Relaxed structures from a DFT study of these cases:
- N on O's site with added F near the interface of amorphous Al2O3 on amorphous InGaZnO4
- N on O's site near the interface of amorphous Al2O3 on amorphous InGaZnO4

They can include metastable forms and reference structures, such as a clean host or a free molecule. Learned potentials proposed many of the starting structures, and made any amorphous part.

A periodic cell (Al52Ga20In20NO157Zn20, charge -1), relaxed in HSE06:
270
Lattice="11 0 0 0 11 0 0 0 25.6374" pbc="T T T"
O 7.577 9.462 0.232
O 0.263 9.905 0.247
Ga 8.304 3.749 0.314
In 2.581 3.948 0.482
Zn 6.896 0.223 0.631
Zn 3.551 0.532 0.644
O 5.712 7.2 0.727
Ga 5.685 5.306 1.082
O 8.969 5.32 1.111
In 10.936 6.128 1.149
In 3.564 7.499 1.083
O 1.37 7.701 1.143
In 9.402 9.067 1.063
O 5.845 3.212 1.185
O 3.831 5.382 1.296
O 3.055 2.201 1.611
O 9.08 2.673 1.622
Zn 10.99 2.88 1.629
O 3.337 9.799 1.563
O 0.393 0.951 1.737
Zn 1.463 9.632 1.841
O 0.902 4.482 2.193
O 5.81 0.278 2.309
O 9.661 7.53 2.54
O 8.814 10.551 2.497
Ga 5.818 2.092 2.576
O 6.359 5.539 2.88
Zn 8.435 5.798 2.969
Ga 10.378 0.274 3.096
O 4.236 7.687 3.1
Ga 2.842 2.006 3.406
In 4.276 9.864 3.435
Zn 8.836 2.834 3.523
O 0.425 9.717 3.518
O 1.076 6.718 3.768
O 7.155 2.016 3.852
O 4.592 2.641 3.876
Zn 4.972 4.646 3.992
Ga 1.35 4.865 3.972
Ga 10.752 7.976 3.971
O 2.906 0.325 4.07
In 7.371 10.875 4.139
O 1.642 2.987 4.338
O 9.277 4.519 4.279
In 5.987 7.296 4.275
Zn 2.879 7.122 4.364
O 6.028 9.346 4.356
O 10.104 1.436 4.494
O 3.197 5.165 4.589
O 7.868 6.865 4.997
Zn 1.637 10.233 5.062
O 2.993 8.868 5.189
Ga 5.674 2.359 5.512
O 6.146 4.165 5.53
O 8.741 10.042 5.485
Zn 0.104 2.9 5.639
O 10.586 8.07 5.766
O 6.439 0.769 5.932
O 0.817 4.849 5.879
In 8.2 4.965 5.962
O 5.032 6.855 6.122
In 2.753 3.978 6.365
In 9.743 0.498 6.506
O 4.125 2.304 6.61
In 8.61 8.205 6.564
Zn 0.212 6.469 6.703
O 0.743 10.677 6.717
O 9.694 2.568 7.038
In 3.875 8.334 6.982
O 1.451 2.461 7.143
Zn 2.766 0.934 7.34
Zn 5.604 5.428 7.391
O 9.33 6.263 7.372
O 1.69 7.606 7.588
O 4.031 10.387 7.635
In 6.24 10.797 7.731
O 7.383 4.383 7.79
O 6.988 8.782 7.756
Ga 0.76 9.222 7.868
O 3.953 4.54 7.965
O 8.373 0.381 8.137
In 8.06 2.518 8.518
Ga 4.445 2.8 8.546
O 10.069 8.99 8.621
O 6.052 1.848 8.658
In 0.206 2.981 8.767
Zn 8.496 5.47 9.028
O 4.211 8.101 9.026
O 3.217 1.526 9.262
O 5.979 6.063 9.316
O 1.859 9.704 9.303
O 10.916 1.067 9.521
Zn 2.189 7.348 9.49
O 9.411 3.761 9.644
In 6.371 8.098 9.636
Ga 3.816 9.847 9.614
O 5.742 10.277 9.823
O 1.621 3.89 9.946
In 9.324 10.888 9.953
Zn 1.636 0.457 10.061
Ga 9.986 7.868 10.141
O 8.32 7.038 10.239
O 4.614 3.49 10.355
Ga 4.715 5.316 10.408
O 0.443 6.829 10.386
Zn 6.112 1.189 10.542
O 8.069 1.473 10.592
O 3.175 6.362 10.814
Ga 2.904 2.893 10.963
O 9.722 9.353 11.284
N 3.471 9.421 11.517
In 1.202 5.196 11.576
O 2.123 1.365 11.651
In 9.171 2.823 11.733
Ga 4.232 7.58 11.926
Zn 7.52 6.293 11.997
O 5.986 8.434 11.971
O 5.388 5.96 12.083
O 5.261 1.224 12.237
O 10.95 3.588 12.313
O 2.854 4.081 12.409
O 8.132 4.538 12.392
Zn 4.987 10.328 12.409
O 10.127 1.019 12.786
Ga 2.164 9.187 12.857
Ga 0.934 1.311 12.992
Ga 9.753 8.965 13.094
O 8.32 7.749 13.261
O 0.521 8.289 13.291
Zn 4.332 4.755 13.357
O 3.249 7.713 13.498
O 0.641 5.582 13.6
Ga 5.967 2.032 13.676
O 7.821 2.188 13.753
Ga 6.692 8.439 13.763
O 1.63 10.698 13.803
O 5.899 3.828 14.004
O 6.287 10.208 14.049
Al 0.099 3.974 14.096
Al 7.773 4.063 14.051
O 0.996 2.452 14.379
Al 0.667 7.004 14.542
O 9.552 9.949 14.614
In 9.358 1.094 14.786
O 9.457 3.815 14.848
O 7.478 5.586 15.023
O 4.12 5.71 15.21
O 5.75 7.616 15.213
Al 3.63 7.511 15.258
O 5.363 1.465 15.38
O 10.237 7.257 15.532
O 3.258 9.329 15.498
Al 1.892 10.455 15.527
O 1.984 6.794 15.646
Al 6.28 10.967 15.642
O 3.092 3.407 15.845
Al 5.819 5.721 15.778
O 0.7 4.269 16.041
Al 8.675 6.508 16.002
Al 1.439 2.507 16.121
Al 2.455 5.071 16.064
Al 9.874 8.972 16.071
O 7.895 0.372 16.212
O 2.24 0.936 16.341
Al 4.625 2.775 16.422
O 8.224 8.244 16.36
O 0.522 9.668 16.378
O 10.537 1.892 16.495
Al 9.826 3.598 16.675
O 5.744 4.144 16.75
O 5.646 9.787 16.764
Al 6.539 8.217 16.962
Al 3.995 9.372 17.12
O 8.08 2.877 17.239
O 8.97 5.19 17.17
O 4.019 7.624 17.239
O 6.672 6.388 17.353
Al 7.288 4.416 17.596
Al 7.931 1.219 17.766
O 2.525 5.274 17.831
O 4.302 1.964 17.939
O 2.811 10.203 17.983
O 1.562 2.6 18.062
Al 1.048 9.619 18.119
Al 2.662 1.054 18.207
Al 2.817 6.929 18.368
O 10.339 3.542 18.494
O 1.4 7.95 18.525
O 6.5 0.609 18.598
O 10.224 9.125 18.559
Al 10.891 1.814 18.659
Al 1.194 4.337 18.654
O 6.796 8.518 18.706
O 0.86 0.243 18.85
O 9.314 0.836 18.785
O 0.144 5.758 18.925
Al 9.473 5.077 19.216
Al 7.234 6.818 19.16
O 7.495 4.791 19.318
O 8.978 6.862 19.32
Al 10.732 7.46 19.268
Al 5.133 1.573 19.491
Al 6.352 10.054 19.649
Al 9.447 10.296 19.661
O 4.675 9.354 19.845
O 3.372 0.969 19.948
O 3.488 6.758 19.977
O 1.923 4.249 20.347
O 5.973 6.429 20.352
O 0.455 1.946 20.457
O 5.993 2.882 20.454
O 7.936 10.076 20.481
Al 0.945 0.216 20.735
Al 6.167 4.682 20.803
Al 4.897 7.829 20.832
O 5.667 0.437 20.869
O 9.766 4.734 20.946
O 2.053 9.781 20.863
Al 3.755 10.481 20.906
O 0.122 7.513 21
Al 2.959 5.51 21.081
O 10.398 10.414 21.098
Al 1.318 3.021 21.483
O 4.386 4.623 21.681
Al 6.609 1.714 21.814
Al 0.042 5.813 21.802
Al 1.677 8.183 21.795
O 6.213 8.623 21.816
O 3.566 8.188 22.069
O 1.793 6.268 22.16
Al 7.578 9.603 22.15
O 8.273 2.371 22.25
O 7.197 4.888 22.323
Al 8.884 4.222 22.406
O 0.992 0.48 22.539
O 2.697 2.471 22.521
O 0.416 3.97 22.634
O 3.891 10.939 22.724
Al 4.152 3.388 22.926
Al 10.597 10.243 22.882
O 7.022 0.125 23.03
O 9.068 9.086 23.003
O 5.628 2.439 23.128
O 9.779 5.961 23.084
Al 2.481 0.844 23.287
O 0.764 8.868 23.289
Al 6.587 5.774 23.741
O 5.033 6.453 23.74
Al 4.153 7.923 23.676
Al 5.366 10.814 23.714
Al 9.269 7.476 23.774
Al 8.679 1.707 23.861
O 9.99 0.534 24.186
O 9.31 3.55 24.215
Al 0.099 3.909 24.328
O 7.596 7.155 24.259
O 5.306 9.157 24.365
O 4.066 3.482 24.69
O 2.812 8.028 24.792
O 2.14 0.519 24.944
Al 5.72 2.654 25.022
Al 1.037 8.393 25.023
O 6.697 4.607 25.122
O 5.193 0.824 25.192
O 7.504 1.96 25.184
O 0.99 5.113 25.225
O 10.267 7.659 25.235
Al 6.536 8.21 25.225
O 0.575 2.557 25.343
Al 0.438 0.732 25.495

A periodic cell (Al52FGa20In20NO157Zn20, charge +4), relaxed in HSE06:
271
Lattice="11 0 0 0 11 0 0 0 25.6374" pbc="T T T"
O 7.556 9.509 0.242
O 0.246 9.916 0.192
Ga 8.269 3.818 0.274
In 2.568 3.991 0.423
Zn 6.918 0.311 0.468
Zn 3.516 0.661 0.553
O 5.644 7.305 0.724
Ga 5.669 5.386 1.025
In 10.899 6.148 1.029
In 9.397 9.116 1.028
O 5.857 3.307 1.138
In 3.516 7.525 1.096
O 8.957 5.341 1.193
O 1.358 7.716 1.179
O 3.813 5.414 1.362
Zn 10.949 2.848 1.507
O 3.365 9.899 1.464
O 9.038 2.696 1.553
O 0.41 0.946 1.657
O 3.014 2.236 1.651
Zn 1.494 9.705 1.73
O 0.951 4.43 2.032
O 5.91 0.421 2.173
Ga 5.93 2.195 2.521
O 9.753 7.565 2.492
O 8.912 10.448 2.649
O 6.353 5.686 2.834
Zn 8.386 6.065 2.918
Ga 10.473 0.283 3.067
In 4.621 9.995 3.06
O 4.163 7.875 3.212
Ga 2.945 2.072 3.442
Zn 8.923 2.916 3.432
O 0.591 9.738 3.489
Ga 1.565 4.801 3.678
O 4.672 2.77 3.81
O 7.208 2.148 3.876
Zn 4.987 4.779 3.887
O 1.07 6.542 3.944
Ga 10.896 7.965 3.871
O 3.243 0.36 4.209
O 6.233 9.466 4.208
In 6.036 7.426 4.264
In 7.673 10.998 4.315
O 10.06 1.456 4.366
O 1.708 3.05 4.46
Zn 2.856 7.21 4.481
O 9.575 4.315 4.585
O 3.203 5.2 4.576
O 7.965 6.862 4.853
Zn 1.73 10.364 4.998
Ga 5.875 2.544 5.38
Zn 10.719 2.929 5.543
O 6.191 4.336 5.478
O 10.624 8.101 5.653
O 2.5 8.695 5.668
O 6.293 0.821 5.827
Zn 4.225 0.467 5.944
In 8.197 5.015 5.929
O 5.011 6.828 6.008
O 8.598 10.267 6.075
In 2.86 3.977 6.285
O 4.169 2.336 6.441
In 8.775 8.173 6.626
O 0.898 10.546 6.73
O 0.873 4.073 6.899
Ga 0.845 8.679 6.985
Zn 0.244 5.912 7.072
In 3.962 8.15 7.098
O 9.771 2.361 7.213
O 4.671 10.14 7.164
Zn 5.63 5.411 7.334
O 9.389 6.179 7.286
In 10.071 0.221 7.39
O 1.653 7.078 7.548
In 6.791 10.657 7.571
O 7.083 8.559 7.732
O 7.377 4.468 7.824
O 4.022 4.414 7.932
O 10.326 8.804 8.284
Ga 4.446 2.632 8.474
O 6.101 1.826 8.569
In 8.075 2.586 8.595
O 8.453 0.31 8.672
In 0.159 3.184 8.786
O 3.337 1.11 8.897
O 3.224 8.803 8.888
Zn 8.534 5.584 9.008
Ga 4.092 10.425 8.987
O 5.56 6.431 9.069
O 10.929 1.101 9.349
Zn 2.059 7.304 9.457
O 9.446 3.972 9.646
O 5.825 10.307 9.585
In 6.526 8.221 9.704
Zn 1.701 0.767 9.854
O 1.626 3.952 9.981
Ga 10.053 8.019 9.984
Ga 4.65 5.279 10.188
O 8.354 7.133 10.178
O 4.47 3.422 10.281
O 0.389 6.825 10.351
Zn 6.205 1.165 10.512
O 8.005 1.936 10.64
In 9.347 0.253 10.701
O 3.218 6.428 10.714
O 1.589 9.895 10.744
Ga 2.842 3.131 11.166
O 3.619 10.163 11.241
O 9.986 9.336 11.268
N 2.518 9.722 11.529
O 2.128 1.524 11.581
F 7.629 10.396 11.589
In 9.131 3.19 11.748
In 1.086 5.353 11.674
O 5.755 8.393 11.652
O 5.477 5.74 11.904
Ga 4.376 7.242 11.964
Zn 7.504 6.464 12.052
O 5.388 1.104 12.245
O 10.97 3.672 12.333
Zn 5.781 10.201 12.395
O 2.796 4.337 12.522
O 8.153 4.769 12.539
O 10.139 1.006 12.568
Ga 0.942 1.317 12.956
Ga 9.823 8.978 13.075
O 8.303 7.853 13.224
Zn 4.383 4.735 13.445
O 3.393 7.655 13.393
Ga 2.166 9.097 13.48
O 0.495 8.279 13.566
Ga 6.044 2 13.666
O 0.437 5.684 13.672
O 7.897 2.246 13.757
O 1.569 10.826 13.878
O 5.927 3.802 14.033
Al 7.76 4.145 14.136
Al 0.042 4.039 14.16
O 0.86 2.46 14.346
O 6.395 10.143 14.253
Ga 7.173 8.524 14.463
O 9.456 9.942 14.622
In 9.329 1.073 14.791
Al 0.52 6.98 14.791
O 9.41 3.884 14.925
O 7.445 5.678 15.088
O 4.141 5.764 15.234
O 3.083 9.284 15.158
Al 3.692 7.589 15.302
O 5.378 1.497 15.37
O 5.7 7.648 15.352
Al 1.969 10.553 15.644
O 3.105 3.459 15.748
O 2.013 6.828 15.655
O 10.136 7.306 15.839
Al 6.197 10.998 15.788
Al 5.807 5.767 15.857
O 0.728 4.33 15.988
Al 2.486 5.104 16.03
Al 1.416 2.586 16.061
Al 8.557 6.525 16.228
O 8.017 8.358 16.232
Al 9.832 9.086 16.217
O 7.864 0.346 16.276
O 2.296 1.097 16.29
O 0.488 9.786 16.323
Al 4.614 2.812 16.374
O 10.496 1.912 16.478
Al 9.716 3.555 16.713
O 5.711 4.195 16.787
O 5.496 9.818 16.872
Al 6.366 8.237 17.055
O 8.01 2.851 17.286
O 8.891 5.136 17.262
O 3.981 7.72 17.318
O 6.721 6.441 17.402
Al 7.221 4.361 17.69
O 2.712 10.262 17.687
Al 7.891 1.199 17.817
O 2.522 5.276 17.803
O 4.31 2.017 17.903
Al 4.135 9.382 17.881
O 1.536 2.644 18.024
Al 0.995 9.672 18.023
Al 2.657 1.151 18.122
Al 2.711 6.931 18.322
O 10.095 9.157 18.348
O 10.323 3.556 18.486
O 1.346 8.03 18.495
O 6.463 0.588 18.648
Al 10.882 1.836 18.635
Al 1.164 4.361 18.606
O 0.831 0.248 18.812
O 9.313 0.878 18.777
O 0.125 5.801 18.83
O 6.725 8.531 18.77
Al 9.466 5.104 19.17
Al 7.205 6.823 19.218
O 8.95 6.903 19.25
Al 10.695 7.487 19.193
O 7.423 4.83 19.377
Al 5.109 1.592 19.456
O 4.527 9.415 19.645
Al 9.458 10.33 19.594
Al 6.354 10.037 19.805
O 3.336 0.973 19.852
O 3.42 6.815 19.934
O 1.873 4.301 20.309
O 0.449 1.956 20.42
O 5.958 2.886 20.441
O 5.92 6.468 20.396
O 7.985 10.209 20.483
Al 0.944 0.233 20.683
Al 6.115 4.696 20.809
Al 4.811 7.841 20.752
O 2.071 9.819 20.831
O 5.558 0.439 20.876
O 9.743 4.802 20.897
O 0.099 7.547 20.922
Al 3.738 10.568 20.908
Al 2.916 5.545 21.044
O 10.442 10.346 21.012
Al 1.276 3.063 21.432
O 6.155 8.878 21.48
O 4.343 4.662 21.652
Al 1.649 8.22 21.732
Al 6.584 1.752 21.792
Al 0.017 5.865 21.756
O 3.575 8.246 22.027
O 1.769 6.327 22.128
Al 7.574 9.692 22.117
O 8.254 2.428 22.22
O 7.17 4.926 22.305
Al 8.866 4.278 22.353
O 0.941 0.501 22.498
O 2.649 2.517 22.491
O 0.365 4.011 22.575
O 3.83 10.991 22.709
Al 10.579 10.258 22.811
Al 4.108 3.426 22.889
O 6.982 0.179 22.994
O 9.751 6.008 23.044
O 9.034 9.133 22.968
O 5.593 2.49 23.096
Al 2.42 0.893 23.242
O 0.733 8.88 23.24
Al 6.574 5.837 23.697
O 5.024 6.522 23.721
Al 9.251 7.522 23.727
Al 4.106 7.967 23.655
Al 5.319 10.883 23.659
Al 8.688 1.787 23.821
O 9.959 0.57 24.154
O 9.294 3.612 24.208
O 7.567 7.235 24.213
Al 0.087 3.948 24.265
O 5.318 9.203 24.253
O 4.049 3.539 24.668
O 2.785 8.065 24.794
O 2.108 0.547 24.898
Al 5.7 2.704 24.967
Al 1.012 8.416 24.966
O 5.164 0.888 25.139
O 7.478 2.028 25.124
O 6.701 4.718 25.109
O 0.982 5.164 25.149
O 10.248 7.681 25.204
Al 6.504 8.276 25.189
O 0.578 2.589 25.27
Al 0.405 0.75 25.405

A periodic cell (Al52FGa20In20NO157Zn20, charge +3, net moment 1 μB), relaxed in HSE06:
271
Lattice="11 0 0 0 11 0 0 0 25.6374" pbc="T T T"
O 0.251 9.899 0.22
Ga 8.294 3.764 0.273
O 7.56 9.483 0.28
In 2.578 3.975 0.44
Zn 6.847 0.246 0.606
Zn 3.488 0.632 0.659
O 5.684 7.238 0.705
Ga 5.691 5.329 1.034
In 10.911 6.14 1.009
In 3.553 7.5 1.091
In 9.404 9.092 1.061
O 5.818 3.227 1.157
O 8.984 5.305 1.152
O 1.38 7.695 1.155
O 3.835 5.379 1.354
O 9.064 2.675 1.568
Zn 10.98 2.858 1.556
O 3.348 9.915 1.623
O 0.369 0.934 1.682
O 2.949 2.256 1.708
Zn 1.479 9.664 1.77
O 0.946 4.482 2.09
O 5.879 0.333 2.369
O 9.776 7.517 2.498
Ga 5.854 2.148 2.571
O 8.889 10.424 2.696
O 6.421 5.576 2.816
Zn 8.52 5.868 2.972
Ga 10.449 0.279 3.114
O 4.242 7.729 3.108
In 4.399 9.899 3.389
Ga 2.851 2.179 3.514
Zn 8.905 2.856 3.451
O 0.577 9.738 3.522
Ga 1.535 4.92 3.738
O 4.622 2.805 3.843
O 7.18 2.159 3.888
Zn 4.976 4.791 3.917
Ga 10.855 7.981 3.909
O 1.14 6.677 4.031
In 6.11 7.334 4.106
O 3.092 0.515 4.303
In 7.492 10.974 4.259
O 10.118 1.505 4.387
O 6.144 9.374 4.374
O 1.623 3.187 4.547
O 9.539 4.404 4.456
O 3.2 5.236 4.631
Zn 2.978 7.235 4.552
O 8.007 6.877 4.846
Zn 1.722 10.28 5.06
O 3.189 9.006 5.275
Ga 5.841 2.599 5.4
Zn 10.772 3.046 5.515
O 6.221 4.365 5.466
O 10.484 8.283 5.642
O 6.131 0.853 5.782
O 5.092 6.771 5.914
Zn 4.021 0.651 6.035
In 8.296 5.066 5.953
O 8.479 10.354 6.064
In 2.795 4.204 6.445
O 4.076 2.517 6.516
In 8.593 8.228 6.579
O 0.883 10.511 6.768
In 4.551 8.459 6.876
O 0.833 4.302 7.073
Ga 0.521 8.729 7.122
O 9.843 2.419 7.152
In 10.017 0.302 7.28
Zn 5.66 5.388 7.3
O 4.572 10.458 7.333
O 9.33 6.314 7.38
O 1.639 7.382 7.549
O 6.784 8.646 7.582
In 6.718 10.847 7.612
O 7.429 4.403 7.724
Zn 0.222 6.03 7.899
O 4.041 4.526 8.08
O 10.07 8.906 8.299
O 6.095 1.905 8.528
Ga 4.386 2.629 8.495
O 8.45 0.423 8.62
In 8.101 2.616 8.585
In 0.161 3.133 8.812
O 4.104 8.505 8.926
O 3.331 1.108 9.023
Zn 8.305 5.636 9.028
O 5.914 6.162 9.162
Ga 4.17 10.414 9.227
O 10.912 1.064 9.324
Zn 2.336 7.611 9.367
O 9.429 4.025 9.602
In 6.317 8.216 9.631
O 5.976 10.432 9.694
Zn 1.647 0.549 9.874
O 1.677 3.89 9.939
O 0.309 6.681 9.965
Ga 9.987 8.006 9.969
Ga 4.644 5.216 10.135
O 8.27 7.236 10.167
O 4.499 3.339 10.315
O 1.836 9.533 10.261
Zn 6.14 1.359 10.531
O 7.998 1.962 10.641
O 3.182 6.414 10.633
In 9.319 0.262 10.692
Ga 2.843 3.011 11.147
O 10.081 9.346 11.227
O 3.714 10.154 11.183
N 2.61 9.496 11.361
O 2.052 1.441 11.541
In 1.157 5.349 11.523
In 9.103 3.281 11.695
O 5.782 8.331 11.675
F 7.771 10.4 11.827
O 5.385 5.713 11.896
Ga 4.325 7.234 11.931
Zn 7.4 6.534 11.988
O 10.95 3.727 12.247
O 5.394 1.134 12.266
Zn 5.797 10.216 12.31
O 2.792 4.271 12.457
O 8.076 4.826 12.49
O 10.113 1.02 12.57
Ga 0.914 1.3 12.944
Ga 9.792 8.998 13.027
O 8.305 7.838 13.222
Ga 2.169 9.142 13.33
Zn 4.35 4.724 13.41
O 3.342 7.626 13.364
O 0.489 8.307 13.488
O 0.55 5.7 13.567
Ga 6.034 2.022 13.689
O 7.885 2.295 13.765
O 1.528 10.818 13.857
O 5.901 3.821 14.042
Al 0.065 4.077 14.071
Al 7.742 4.179 14.097
O 6.349 10.13 14.231
O 0.906 2.517 14.272
Ga 7.137 8.517 14.422
O 9.445 9.945 14.587
In 9.296 1.069 14.739
Al 0.558 7.001 14.689
O 9.428 3.989 14.854
O 7.413 5.676 15.081
O 3.068 9.286 15.088
O 4.112 5.758 15.219
Al 3.656 7.59 15.258
O 5.685 7.64 15.342
O 5.364 1.493 15.38
O 1.99 6.832 15.648
Al 1.943 10.524 15.602
O 10.154 7.296 15.733
O 3.085 3.451 15.757
Al 5.774 5.76 15.85
Al 6.177 10.982 15.768
Al 1.393 2.578 16.014
O 0.707 4.333 15.965
Al 2.464 5.105 16.018
Al 8.598 6.505 16.132
Al 9.829 9.062 16.134
O 7.845 0.344 16.248
O 8.028 8.324 16.206
O 2.248 1.072 16.27
O 0.468 9.762 16.318
O 10.48 1.933 16.377
Al 4.597 2.81 16.377
Al 9.746 3.591 16.648
O 5.694 4.186 16.788
O 5.499 9.804 16.873
Al 6.376 8.216 17.04
O 8.022 2.869 17.235
O 8.903 5.165 17.236
O 3.958 7.713 17.305
O 6.676 6.42 17.413
Al 7.227 4.38 17.653
O 2.701 10.244 17.677
Al 7.894 1.215 17.78
O 2.503 5.269 17.794
O 4.289 1.996 17.899
Al 4.128 9.367 17.869
O 1.514 2.626 18.013
Al 0.976 9.653 18.019
Al 2.635 1.127 18.104
Al 2.706 6.921 18.318
O 10.108 9.139 18.392
O 10.316 3.55 18.457
O 1.344 8.016 18.512
O 6.475 0.599 18.642
Al 1.16 4.349 18.606
O 9.318 0.878 18.749
Al 10.884 1.839 18.656
O 0.829 0.237 18.816
O 6.74 8.522 18.758
O 0.123 5.787 18.864
Al 9.458 5.087 19.177
Al 7.204 6.808 19.203
Al 10.688 7.479 19.22
O 8.946 6.881 19.289
Al 5.103 1.576 19.448
O 7.435 4.799 19.36
O 4.531 9.397 19.637
Al 9.464 10.337 19.596
Al 6.362 10.026 19.788
O 3.327 0.951 19.852
O 3.43 6.789 19.929
O 1.887 4.273 20.308
O 0.45 1.943 20.432
O 5.929 6.442 20.392
O 5.952 2.861 20.454
O 7.987 10.217 20.483
Al 0.959 0.218 20.691
Al 4.819 7.82 20.742
Al 6.127 4.673 20.806
O 2.081 9.8 20.846
O 5.552 0.414 20.868
O 9.745 4.759 20.907
O 0.099 7.53 20.949
Al 3.749 10.553 20.916
Al 2.93 5.52 21.043
O 10.442 10.354 21.024
Al 1.296 3.04 21.442
O 6.168 8.853 21.464
O 4.352 4.631 21.662
Al 1.658 8.198 21.743
Al 6.576 1.717 21.796
Al 0.023 5.834 21.762
O 3.591 8.22 22.028
O 1.78 6.303 22.127
Al 7.579 9.67 22.111
O 8.244 2.384 22.231
O 7.174 4.889 22.314
Al 8.866 4.23 22.362
O 0.962 0.481 22.512
O 2.662 2.485 22.501
O 0.386 3.988 22.586
O 3.847 10.966 22.735
Al 10.589 10.245 22.822
Al 4.12 3.393 22.902
O 6.985 0.152 23.004
O 9.039 9.108 22.964
O 5.585 2.422 23.122
O 9.765 5.977 23.055
Al 2.434 0.867 23.276
O 0.749 8.867 23.255
Al 6.583 5.796 23.715
O 5.034 6.487 23.713
Al 9.264 7.498 23.727
Al 4.135 7.945 23.654
Al 5.33 10.866 23.703
Al 8.661 1.722 23.834
O 9.967 0.538 24.161
O 9.297 3.565 24.199
O 7.583 7.197 24.216
Al 0.09 3.913 24.274
O 5.352 9.171 24.259
O 4.053 3.497 24.68
O 2.822 8.082 24.803
O 2.118 0.535 24.94
Al 5.7 2.653 25.001
Al 1.034 8.413 24.983
O 6.703 4.652 25.119
O 5.156 0.834 25.216
O 7.476 1.973 25.157
O 0.998 5.128 25.153
O 10.256 7.676 25.204
Al 6.534 8.242 25.202
O 0.574 2.57 25.301
Al 0.402 0.735 25.443
